First-principles data

MgAg6Sn2 (P42/mnm) | r²SCAN | average volume per atom: 18.9 Å3/atom
Fe4Sb12Te (Im-3) | r²SCAN | minimum Fe–Sb interatomic distance: 2.61 angstrom | minimum Sb–Te interatomic distance: 3.46 angstrom
TlAgMnI₄ (#82) | r²SCAN+U+rVV10 | average volume per atom: 38.2 Å3/atom
Mg₃IrIn₃ (#194) | r²SCAN | Ir 5d PDOS at E_F (states/eV/Ir atom): 0.58 | In 5s PDOS at E_F (states/eV/In atom): 0.11 | In 5p PDOS at E_F (states/eV/In atom): 0.46
LaCu2Ge2 (P4/nmm) | r²SCAN | La 5d PDOS at E_F (states/eV/La atom): 0.46 | La 4f PDOS at E_F (states/eV/La atom): 0.092 | Cu 3d PDOS at E_F (states/eV/Cu atom): 0.14 | Ge 4s PDOS at E_F (states/eV/Ge atom): 0.038 | Ge 4p PDOS at E_F (states/eV/Ge atom): 0.39
LaNbSn (#129) | r²SCAN | DOS at the Fermi level (SOC included): 0.43 per eV per atom
Sc2Pt2Ag (P4/mbm) | r²SCAN | calculated E_g: 0.00 eV
Ba₂Ag₂SeSF₂ (#99) | r²SCAN | modulus of rigidity (G): 25.5 GPa | Young's modulus: 66.3 GPa | transverse contraction ratio: 0.30 | D_calc: 6.09 g/cc | modulus of hydrostatic compression: 54.9 GPa | elastic anisotropy (universal index): 0.55
SnMo(PO₄)₂ (#12) | r²SCAN+U | magnetization M: 0.00 μ_B/atom
Rb₄K₂BiSb (#187) | r²SCAN+rVV10 | size of the Sb NMR quadrupolar coupling C_Q: 31.7 MHz | highest pure quadrupole resonance frequency of antimony: 9.52 MHz
AgZnVO4 (I-4) | r²SCAN | K_0: 64 GPa
RbNaLi6Si2O8 (C2/m) | r²SCAN shifted to the HSE06 gap | refractive index at 589 nm for light polarized along b: 1.60 | refractive index n at 18° from [100] (λ = 589 nm): 1.61 | RI at 589 nm (19° from the c axis): 1.61
CaNi₆As₄ (#187) | r²SCAN | mean atoms-in-molecules (AIM) charge on Ca: 1.34 e | mean atoms-in-molecules (AIM) charge on Ni: 0.09 e | mean atoms-in-molecules (AIM) charge on As: -0.47 e
ScAuZn (#187) | r²SCAN | ΔH_f: -0.64 eV per atom
Rb2Ac2PaSe6 (C2/m) | r²SCAN+rVV10 | energy separation to the next valence band of the same spin: 1.74 eV | splitting between the highest spin-up and highest spin-down valence states: 1.78 eV
Hf₂Zn₃Al (#25) | r²SCAN | electronic DOS at the Fermi energy: 0.40 per eV per atom